1. a-HfO2/a-In3GaZn2O8 stack, O atom (bonded to 1 Ga at 1.84 Å and 2 Hf at 2.07 to 2.25 Å; 2.6 Å from the defect's centre; 0.7 Å into the amorphous HfO2 from the interface) at an O vacancy (charge +2; 0.5 Å into the amorphous In3GaZn2O8 from the interface) in a stack: hybrid DFT (HSE06) (remark: one small model of the interface; includes a wider rearrangement of the stack) IAO atomic charge of oxygen in the electronic ground state -0.81 e
2. SiO2-on-GaN heterostructure with (1-100) substrate orientation, O atom (bonded to 1 Si at 1.60 Å and 1 Ga at 1.84 Å with an angle of 130°; 5.0 Å from the defect's centre; 0.9 Å into the amorphous SiO2 from the interface) at an N vacancy (charge +1; 3.4 Å into the GaN from the interface) in a stack: hybrid DFT (HSE06) (remark: one small model of the interface) IAO atomic charge of oxygen in the electronic ground state -0.85 e
3. HfO2-covered Si(001), O atom (bonded to 2 Hf at 1.85 to 2.07 Å with an angle of 126°; 4.2 Å from the defect's centre; 2.5 Å into the amorphous HfO2 from the interface) at an O vacancy (charge +2; 3.2 Å into the amorphous HfO2 from the interface) in a stack: hybrid DFT (HSE06) (remark: one small model of the interface) IAO atomic charge of oxygen in the electronic ground state -0.69 e
4. SiO2-covered Si(111), O atom (bonded to 2 Si at 1.64 to 1.66 Å with an angle of 137°; 1.7 Å from the defect's centre; 1.9 Å into the amorphous SiO2 from the interface) at a Si dangling bond (backed by two O and one Si) (charge 0; spin moment 1 μB; 1.4 Å into the amorphous SiO2 from the interface) in a stack: hybrid DFT (HSE06) (remark: one small model of the interface) IAO atomic charge of oxygen in the electronic ground state -0.90 e
5. amorphous HfO2 on monolayer WSe2, O atom (bonded to 1 H at 0.99 Å and 3 Hf at 2.23 to 2.52 Å; bonded to the added H; 6.7 Å into the amorphous HfO2 from the interface) at interstitial H (charge +1; 6.7 Å into the amorphous HfO2 from the interface) in a stack: HSE06 on HSE06+D3(BJ) geometries (remark: one small model of the interface; includes a wider rearrangement of the stack) IAO atomic charge of oxygen in the electronic ground state -0.80 e
6. a-HfO2/a-InGaZnO4 stack, O atom (bonded to 1 Ga at 1.83 Å and 2 Zn at 1.91 to 1.97 Å; 4.8 Å from the defect's centre; 1.4 Å into the amorphous InGaZnO4 from the interface) at an O vacancy (charge 0; 2.4 Å into the amorphous InGaZnO4 from the interface) in a stack: hybrid DFT (HSE06) (remark: one small model of the interface; includes a wider rearrangement of the stack; atoms move off their sites) IAO atomic charge of oxygen in the electronic ground state -1.10 e
7. amorphous HfO2/monolayer WS2 stack, O atom (bonded to 2 Hf at 1.96 Å with an angle of 138°; 3.0 Å from the defect's centre; 1.7 Å into the amorphous HfO2 from the interface) at an O dangling bond (backed by one Hf) with F in place of the O (charge 0; 1.5 Å into the amorphous HfO2 from the interface) in a stack: HSE06 on HSE06+D3(BJ) geometries (remark: one small model of the interface) IAO atomic charge of oxygen in the electronic ground state -0.74 e
8. Al2O3/4H-SiC(0001) interface, O atom (bonded to 3 Al at 1.78 to 2.08 Å; 1.9 Å from the defect's centre; 2.5 Å into the amorphous Al2O3 from the interface at the C face (000-1) of 4H-SiC) at an O vacancy (charge +2; 2.1 Å into the amorphous Al2O3 from the interface at the C face (000-1) of 4H-SiC) in a stack: hybrid DFT (HSE06) (remark: one small model of the interface; includes a wider rearrangement of the stack) IAO atomic charge of oxygen in the electronic ground state -0.87 e